Calculated properties

Within transition-state theory on ωB97M-V//r2SCAN+rVV10, the reaction O-H* + SiH3(NiPr2) → O-SiH3* + HNiPr2 (first ligand exchange) on α-quartz SiO2(10-10) at a vicinal silanol density of 7.6 nm⁻² (1.31 nm² cell) (remark: r2SCAN+rVV10 missed its lab check on barriers; this method's largest rise lies between other states) is found to have a log10[k(100 °C)/s⁻¹], starting from an intermediate of 11.4, a log10[k(200 °C)/s⁻¹], starting from an intermediate of 11.7, a log10[k(300 °C)/s⁻¹], starting from an intermediate of 11.9 and a log10[k(400 °C)/s⁻¹], starting from an intermediate of 12.0.

The reaction SiCl3* + H* → SiCl2* + HCl(g) (elimination from an adsorbed fragment; the group's Cl leaves with the other site's H) at two bonded surface atoms (Ge-SiCl3 and Ge-H) on otherwise H-terminated Ge(110) (1.36 nm² cell) was studied in transition-state theory on HSE06-D3(BJ)//r2SCAN+rVV10 (remark: not checked against measurements; a state with two lone dangling bonds may have a lower, spin-polarized form), where its log10 of the rate constant in s⁻¹ at 300 °C equals -8.7, its log10 of the rate constant in s⁻¹ at 400 °C equals -5.4 and its log10 of the rate constant in s⁻¹ at 500 °C equals -3.0.

The etch step (*N)2(*NH)Si(NH2) + HF(g) + HF(g) → (*N)2(*NH)SiF + HF(g) + NH3(g) (HF replacing NH2, with a second HF as the proton's relay) on β-Si3N4(0001) with surface densities of 6.0 NH2/nm² and 6.0 NH/nm² (1.50 nm² cell) was studied in transition-state theory on r2SCAN+rVV10 (remark: this method missed its lab check on barriers; a higher saddle may lie on the way; the saddle covers only a later part of the step), where its log10 k (k in s⁻¹) at 25 °C, starting from the adsorbed state equals -7.5, its log10 k (k in s⁻¹) at 250 °C, starting from the adsorbed state equals 1.2 and its log10 k (k in s⁻¹) at 600 °C, starting from the adsorbed state equals 5.9.